DFT results

At the DFT-HSE06 level, an O–vacancy defect pair (O_i–V_Si) in Si (charge +1, spin 1/2, about C2v symmetry, nucleus: Si with 4 Si at 2.36 Å, 5.74 Å from the atom with the most spin, mean of 4 alike) (remark: the isotropic part lacks core polarization) shows an isotropic ²⁹Si hyperfine coupling a of -11.9 MHz and an axial ²⁹Si hyperfine coupling b (A∥ = a + 2b) of -1.38 MHz.
At the DFT-r2SCAN level, antipolar orthorhombic Pbca Hf0.5Zr0.5O2 with cation fractions of 3.12% indium and 3.12% tantalum (relaxed lattice parameters and positions (zero stress), one Hf15Zr15InTaO64 SQS, no configurational averaging) (remark: not checked against measurements) shows a shortest edge of the pseudocubic cell of 5.023 Å, a middle edge of the pseudocubic cell of 5.080 Å and a longest edge of the pseudocubic cell of 5.246 Å.
According to rev-vdW-DF2, atomic O adsorbed on Ru(0001) precovered with 11.8 O per nm² (1.02 nm² cell) has a shortest bond from adsorbate O to surface Ru of 2.02 Å.
According to scalar-relativistic r2SCAN, an isolated Ca⁰–W⁰ atom pair (lowest-energy electronic solution found, interaction potential in units of the bare nucleus–nucleus Coulomb energy) (remark: not checked against measurements) has a screening function (0.3 Å apart) of 0.119, a screening function (0.35 Å apart) of 0.0925, a screening function (0.4 Å apart) of 0.0726, a screening function (0.45 Å apart) of 0.0571, a screening function (0.5 Å apart) of 0.0455 and a screening function (0.6 Å apart) of 0.0300.
At the rev-vdW-DF2 level, the elementary step MoO(NH)Cl* → MoOCl* + NH* on the Mo/N termination of β-Mo2N(001) shows a Mo-N distance in the transition state (breaking bond) of 2.71 Å, a magnitude of the transition state's imaginary frequency (rigid slab) of 94 cm-1, a net Bader charge on the adsorbate in the transition state of -1.45 e and a zero-point correction to the forward barrier of -0.03 eV.
According to optB88-vdW, W(CO)6 adsorbed on bare TiSi2(001), Strukturbericht type C54 (coverage 0.64 × 10¹⁴ cm⁻², molecular state) (remark: not checked against measurements; the thin slab distorts; the surface is metastable, as it has a lower form; at best metastable, as a reacted form is lower in r2SCAN+rVV10) has an adsorption energy (negative if bound) of -2.83 eV.
According to RPBE on rev-vdW-DF2 geometries, one Pt atom on free-standing monolayer 1H-TaS2 with O in place of one S of the upper face (remark: not checked against measurements) has a barrier to pass through the sheet from where it lands (from above) of 2.07 eV, a barrier to pass through the sheet from where it lands (from below) of 2.54 eV and a barrier to pass through the sheet from its deepest site of 2.55 eV.
According to ωB97M-V/SMD//B3LYP-D4, Si(GeH3)2(OH)-H + HF2⁻ (aqueous Si-H cleavage, SiGe cluster model) (explicit solvation by 3 further H2O, 1 mol dm⁻³ etchant, by an associative mechanism) (remark: this method missed its lab check) has a Gibbs energy barrier at 25 °C (largest rise from the reactants or any minimum reached first) of 72.7 kJ/mol, a log10 of the Eyring rate per bond in s⁻¹ (25 °C, 1 mol/L of etchant) of 0.1 and a log10 of the second-order Eyring rate constant per bond in L mol⁻¹ s⁻¹ (25 °C, dilute limit) of 0.1.
According to PBE0-D3(BJ)/SMD//B3LYP-D4 with no outer waters, the solution-phase reaction HF + [SnF2(OH)4]²⁻ → H2O + [SnF3(OH)3]²⁻ (solvent: water) (remark: not checked against measurements, and ωB97M-V/SMD's mean absolute error on binding constants is 8.1 log units) has a log10 of the equilibrium constant at 25 °C of 10.0.
According to rev-vdW-DF2, an antiparallel bilayer of SnSe2 on ZrSe2 in AbC CbA stacking (stacking sequence read from the bottom up, capital letters denote anions, lattice-matched by strain) (remark: not checked against measurements; sensitive to the choice of valence shells) has an energy relative to AbC AcB stacking of 82.03 meV per unit cell and an interlayer spacing between the facing atomic planes of 3.617 Å.
According to r2SCAN with HSE06 band edges, a Ti interstitial (Ti_i) in cubic BAs (remark: a lower state may be missing; less sure for a partly filled d or f shell; a charge may not be stable) has a transition level above valence band (+2/+1) of 0.29 eV and a transition level below conduction band (+2/+1) of 1.54 eV.
At the PBEsol on r2SCAN+rVV10 geometries level, a polar o-phase (Pca21) ZrO2 (001) film with 6 layers of metal ions and vacuum on both sides (uncapped film with its in-plane lattice relaxed, polar direction c, areas of the unrelaxed cut, sides named by that cut's polarization) (remark: not checked against measurements; the film left that phase as it relaxed, and what it became depends on the search) shows an excess energy per surface area (mean of both faces, relative to the crystal) of 0.861 J/m², an energy relative to the bulk monoclinic (P21/c) phase of 291.5 meV per cation and a vacuum level at the polarization's positive face minus that at its negative face of 0.01 eV.